| crystal | space group | functional | result |
|---|---|---|---|
| Cs2IBr3 | No. 8 | HSE06 hybrid DFT | average nearest-neighbor distance for bromine atoms 2.982 Å; average nearest-neighbor distance for iodine atoms 2.613 Å |
| Fe2Cs2IBr5 | No. 8 | GGA-PBEsol | average nearest-neighbor distance for bromine atoms 2.385 Å; average nearest-neighbor distance for iodine atoms 2.570 Å |
| Au3Te6BrCl2 | No. 1 | rVV10 | average nearest-neighbor distance for bromine atoms 3.006 Å |
| CsAgRuBr5Cl | P1 | GGA-PBEsol | average nearest-neighbor distance for bromine atoms 2.468 Å |
| BiInRb2Br4Cl2 | No. 1 | HSE06 hybrid DFT | average nearest-neighbor distance for bromine atoms 2.873 Å |
| MoBrCl3 | C2/m | r2SCAN+rVV10 | average nearest-neighbor distance for bromine atoms 2.652 Å; average nearest-neighbor distance for chlorine atoms 2.313 Å |
| AuCuRb2I2Br4 | No. 69 | HSE06 hybrid DFT | average nearest-neighbor distance for bromine atoms 2.371 Å |